Calculated properties

r²SCAN predicts that YTeH in P-6m2 (-3.6% [0001] uniaxial strain) has an E_strain of 11.32 meV per atom and a stress along the uniaxial loading direction (positive for tension) of -5.088 GPa.